La5FeAg2 in Pbam, (010) surface, 12.2 Å film
functional: HISS+SOC
WF: 3.08 eV

Ge$_{2}$SiC in #160, neutral Si antisite on the C site (SiC), 28-atom cell
functional: optB88-vdW
mean density of states in a window of roughly ±0.4 eV centred on E$_{F}$: 0.090 states/eV per atom